DFT results

crystal, space group, system, functional, calculated min. direct gap [eV]
Al₄PAs₂Sb, No. 111, +2.4% axial strain along [110] at fixed cross-section, DFT-r2SCAN, 0.931
yavapaiite-type SrGeP₂O₈, No. 12, -, DFT-HSE06, 6.731
Pb₇S₂Se₃Te₂, No. 160, -, r²SCAN+rVV10, 1.171
Sr2AgO2Br, R-3m, -, DFT (LDA), 3.056